RbAlBr6 (#1) was studied in HSE06, where its average volume per atom equals 43 Å^3/atom.
CsVOBrCl3 (#1) was studied in r2SCAN, where its longest center-to-vertex distance in the Cl coordination polyhedron equals 2.293 angstrom.
MgZn2Se3 (P3m1) was studied in BEEF-vdW, where its bulk modulus B_0 equals 50 GPa.
Zr2ZnGa3 (#166) was studied in vdW-DF2, where its electronic density of states near the Fermi level (within about 0.2 eV) equals 0.577 states/eV per atom.
TaOCl2Br (#12) was studied in r2SCAN+D3(BJ), where its average volume per atom equals 24 Å^3/atom.
MgCdPt2In2 (#115) (-2% (001) biaxial strain) was studied in HSE06, where its electronic density of states near the Fermi level (within about 0.2 eV) equals 0.423 states/eV per atom and its mean biaxial stress (tension positive) equals -0.600 GPa.
Within AM05, HfPtPdCu (#119) is found to have an average volume per atom of 15 Å^3/atom.
LiScPtSn (#216) was studied in vdW-DF, where its conduction-band effective mass equals 1.58 m_e.
CaAl2Ge2O8 (#147) was studied in HSE06+BSE, where its E_B of the lowest-lying direct exciton equals 0.925 eV, its lowest optically allowed excitonic transition energy equals 4.859 eV and its BSE refractive index at 589 nm equals 1.737. As measured, CaAl2Ge2O8 (phase not stated) has a refractive index of 1.641 (at 589 nm, least principal value).
Ag2CaSnCl6 (#146) was studied in HSE06, where its computed smallest valence-to-conduction band gap at the same k-point equals 4.545 eV and its hole effective mass (harmonic mean over directions) equals 2.312 m_e.
Within LDA, YVO4 (P2/c) (on the lattice of InVO4) is found to have a computed band-gap energy of 1.9 eV. Experiment gives unstrained YVO4 (I41/amd) an optical gap of 4.0 eV (absorption edge, approximate).
Within r2SCAN, β-Ge3N4 (P63/m) (-3% biaxial strain in the (10-10) plane, other dimensions held) is found to have a mean nearest-neighbour distance of 1.798 angstrom, a shortest bond length from N to its first coordination sphere of 1.794 angstrom and a longest center-to-vertex distance in the N coordination polyhedron of 1.820 angstrom.